Within r2SCAN+rVV10, orthorhombic Br$_5$K$_2$LiZn (Cmc2$_1$, orthorhombic) is found to have a cell volume per atom of 28 A^3/atom.
Within r2SCAN meta-GGA, rhombohedral NaS$_2$V (R3m, rhombohedral) is found to have a nearest-neighbour V–S distance of 2.46 Å and a nearest-neighbour Na–S distance of 2.83 Å.
Within r2SCAN + spin-orbit coupling, cubic CsF$_6$MnRb (F-43m, cubic) is found to have an orbital moment of Mn for a-axis magnetisation of -0.017 μB.
GdZn3As3 (P63/mmc) was studied in r2SCAN meta-GGA, where its barycentre of the filled part of the As 4s band referenced to the valence band edge E$_v$ equals -11.34 eV, its As 4p orbital occupancy per atom equals 4.5 and its barycentre of the filled part of the As 4p band referenced to the valence band edge E$_v$ equals -3.03 eV.